DFT results

Q: What does transition-state theory on ωB97M-V//r²SCAN+rVV10 give for the reaction N-H* + AlMe2(OiPr) → N-AlMe2* + iPrOH (AlMe2(OiPr) = isopropoxodimethylaluminium) on a-Si3N4 with 4.3 NH2/nm² and 4.3 NH/nm² (1.16 nm² cell, gas at 10 Pa) (remark: not checked against measurements; its edge-sharing tetrahedra may be unusually reactive; one patch of a glass that a learned potential made; the slab has a lower form)?
A: The Arrhenius desorption energy E_des of the gaseous product, T = 250 °C is 0.81 eV and the log10(k_des/s⁻¹) of the gaseous product at 250 °C is 9.6.

Task: estimate the RPBE//rev-vdW-DF2 result for NbCl adsorbed on the (10-12) facet of NbSi2 with Si as the terminating layer (remark: the same calculation in rev-vdW-DF2 missed its lab check).
Answer: formation energy relative to Nb(s), HCl(g) and H2(g) -1.89 eV

Task: estimate the r²SCAN on r²SCAN+rVV10 geometries result for a C atom (in C2H6Ga; bonded to 3 H and Ga; one of 2 alike) of the adsorbed product of the step O-H* + GaMe3 → O-GaMe2* + CH4 on α-cristobalite SiO2(101) with 4.9 single silanols per nm² (coverage 0.61 per nm²) (remark: the product may have lower forms).
Answer: ground-state QTAIM charge of C -0.46 e, net Bader charge of the core-ionized carbon atom, core-hole charge included -1.20 e, Bader electrons gained by the adsorbate upon core-hole creation (overestimates the charge transfer) 0.11 and max–min spread in initial-state C 1s chemical shifts among like atoms 0.09 eV

Q: What does RPBE//r²SCAN+rVV10 give for the ligand transfer F* + BCl3 → Cl* + BFCl2, which hands Cl to a top Hf atom (originally bonded to 5 F and 1 O) on amorphous HfO2 with 6.7 F per nm² (1.19 nm² cell) (remark: not checked against measurements; one patch of a glass that a learned potential made; the surface is metastable, as it has a lower form)?
A: The reactant adsorption energy before reaction (negative means binding) is -0.04 eV, the reaction energy at infinite separation of both reactants and products is -0.24 eV, the reaction energy before product desorption, relative to the separated reactants is -0.06 eV and the E_des(product) is -0.17 eV.

Task: estimate the HSE06 result for N on O's site in amorphous InGaZnO4 (at an O site originally bonded to Zn at 1.96 Å, In at 2.03 Å, In at 2.08 Å) (remark: a learned potential made the glass; not checked against measurements, and a related check on crystals missed; a single hole may be bound too weakly; one site in one model).
Answer: correlation energy U including structural relaxation 1.28 eV

Task: estimate the r²SCAN+rVV10 result for the reaction Ta(NMe2)5 → TaC8H24N4* + C2H6N* (Ta(NMe2)5 = pentakis(dimethylamido)tantalum) on clean (110) facet of Mo (1.12 nm² cell) (remark: this method missed its lab check on barriers; the saddle may be that of another motion).
Answer: ΔETS (vs. separated reactants) -1.27 eV

Task: estimate the PW6B95-D3(BJ)//ωB97X-D3(BJ) result for the gas-phase abstraction SiH2Cl2 + OH → SiHCl2 + H2O.
Answer: molar reaction enthalpy ΔrH at T = 298 K -111.1 kJ mol⁻¹

Task: estimate the r²SCAN + Boltzmann transport result for Heusler AlPd2Sc (remark: this method missed its lab check; the phonons aren't converged; the lattice has imaginary phonons at 295 K in one or more functionals).
Answer: EMFP at 295 K (ρλ product / phonon-limited resistivity) 4.58 nm and current-weighted electron mean free path at 295 K 5.42 nm

Q: What does r²SCAN+rVV10 give for the monoclinic (P21/c) phase of ZrO2 doped with Ce at 12.5% of cation sites in a planar arrangement filling adjacent cation layers in sequence, perpendicular to the polar phase's c axis (stress-free, Zr28Ce4O64 cell)?
A: The density ρ is 5.971 g/cc and the effective polar vibrational mode frequency is 332 cm-1.

Q: What does r²SCAN+rVV10 on rev-vdW-DF2 geometries give for single V atom on freestanding pristine monolayer TaS2 in the 1H phase (remark: not checked against measurements; noisy, as this method makes the sheet falsely magnetic)?
A: The penetration barrier through the sheet from the landing site is 3.23 eV.

Q: What does LAK on r²SCAN geometries give for a metal with a share of the trapped electrons at interstitial H (charge -1; with two electrons trapped on metals) in a-InGaO (In:Ga = 2:1) (remark: such values missed their lab check, which had only other elements; a learned potential made the glass; some sites may ionize in a larger cell; some sites aren't minima in HSE06; some sites include a lasting rearrangement of the glass; most sites are probably less stable than at charge +1)?
A: The mean abs(C_Q) of ¹¹⁵In over 11 sites where the atom is In is 281 MHz, the min. absolute ¹¹⁵In QCC (C_Q, 11 In sites) is 105 MHz, the largest ¹¹⁵In NMR quadrupolar coupling magnitude C_Q among 11 sites where the atom in question is indium is 472 MHz and the 1σ dispersion in the magnitude of C_Q (e²qQ/h) for ¹¹⁵In over 11 indium sites is 121 MHz.

Q: What does RPBE give for the Si atom adsorbed on the Si-terminated C49-TiSi2(110) surface (top atoms shifted to the lowest form found in the cut's own cell) (remark: the same calculation in r2SCAN missed its lab check on pure metals' adatoms; its lowest form is 2 × Si vacancy plus 3 × Si adatom; a lower form of the defect may exist; uses lower magnetic states in which it wasn't relaxed; another, rearranged cut of this plane is lower; this form of the face wouldn't be stable in equilibrium)?
A: The diffusion barrier Em along [001] is 0.84 eV and the saddle-point energy Esp for jumps parallel to [001], measured from the unreconstructed defect is 0.56 eV.